Calculated properties

a mean-field microkinetic model on RPBE//rev-vdW-DF2 (worse than guessing on published processes) predicts that thermal ALD of Al3Ti on Al-terminated Al3Ti(110) from Ti(CH3)2Cp2, then AlH3(N(CH3)3) (doses: 10 Pa for 2 s then 100 Pa for 10 s, with 5 s purges) (remark: this model missed its lab check; the model has no sink for the precursor's carbon, so any that stays limits growth; the cycles deposit an excess of the co-reactant's metal; the co-reactant alone keeps depositing its own metal) has a net Ti atom uptake per ALD cycle at 400 °C of 0.0089 atoms/nm².